L21 GaCu2Sc (110), thickness t = 8.6 Å
functional: r²SCAN
surface energy per unit area: 1.5 J/m²

intermetallic AgCu3In (001) (#2), thickness t = 12.1 Å
functional: r²SCAN
remark: doubtful: it includes the strain energy of another functional's geometry
surface energy per unit area: 1.0 J/m²

palladium phosphide (Pd4P) (#88), (001) surface plane, thickness t = 11.1 Å
functional: PET-OMAD-S (machine-learned potential)
surface energy per unit area: 1.7 J/m²

vanadium molybdenum chromium nitride (VMo2CrN4) (#156), (11-20) surface plane, thickness t = 5.5 Å
functional: LDA
remark: doubtful: it includes the strain energy of another functional's geometry
surface energy per unit area: 3.0 J/m²

Mg2ScZn (I4/mmm), (100) surface, 9.0 Å film
functional: PBEsol
surface energy per unit area: 1.1 J/m²

potassium indium oxide (KInO2) (#194), (11-20) surface plane, thickness t = 5.0 Å
functional: r²SCAN
surface energy per unit area: 1.0 J/m²

BaHfP2 (R-3m), (11-20) surface, 9.7 Å film
functional: PET-OMat-S (machine-learned potential)
surface energy per unit area: 0.8 J/m²

Al2B3As3Sb2 (Imm2), (010) surface, 7.5 Å film
functional: rev-vdW-DF2
remark: doubtful: it includes the strain energy of another functional's geometry
surface energy per unit area: 0.9 J/m²